dissociative electron attachment to gas-phase BH(NH2) forming NH2⁻ and BH by ωB97M-V//ωB97X-D3(BJ) (remark: not checked against measurements) → reaction threshold energy from thermochemistry at 0 K 4.34 eV